Calculated properties

MACE-MPA-0+D3(BJ) (machine-learned potential) predicts that monoclinic GeSiP<sub>2</sub> (space group Cm, No. 8) has a ΔH<sub>f</sub> of -0.1 eV atom⁻¹.
DFT (r2SCAN) gives a Pt<sub>Fe</sub> center in tetragonal Ni<sub>3</sub>Fe (space group I4/mmm, No. 139) (1 in 8) a density of electronic states g(E) within roughly 0.4 eV on either side of the Fermi level of 0.823 states/eV per atom, a spin polarization near the Fermi level of -64.80 %, a total magnetization of the cell of 38.56 μB and a largest single-site spin moment (m<sub>max</sub>) of 3.198 μB.